* ordered Ga0.5Al0.5P (space group R3m), neutral P-site vacancy (VP) (next to 1 Al and 3 Ga), cell size N_atoms = 28: r2SCAN (remark: doubtful) total magnetization of the cell 1 μB